Formula	Case	Functional	Mean bond length from Ti to the ligand's alcohol O [Å]	⟨r(Ti–O_carboxyl)⟩ [Å]	Mean Ti–O(hydroxido) bond length [Å]	Mean titanium–oxygen distance for inner-sphere water ligands [Å]	Number of H-bonds donated to outer-shell waters	H-bond count with outer waters (solute as acceptor)
[Ti(C₆H₇O₇)(OH)(H₂O)₃]2+ in water	octahedral, singlet, ligand bound by 1 alcohol O and 1 carboxyl O, protonated at carboxyl O ×3; ligand, in any protonation state: citrate	B3LYP-D4/C-PCM with 12 explicit outer waters	1.824	2.128	1.753	2.064	9	1